Simulation summary

The (100) surface of SrLaNiO4 (space group I4mm) (9.5 Å film) was studied in DFT-PBEsol, where its magnetic moment per atom equals 0.11 μB per atom. The (010) face of Sr₂Ag₂In (space group C2/c) (9.1 Å film) was studied in mBEEF, where its WF equals 3.02 eV. Within DFT-PBEsol, a (10-10) film of Y3Ni2CuAl3 (about 12 Å thick (on the ordered crystal's own axes)) is found to have a WF of 3.12 eV. Within r²SCAN+rVV10, IrIn₂BiO₈ (space group Cmmm) (remark: not the ground state) is found to have a magnetic moment per atom of 0.17 μB per atom.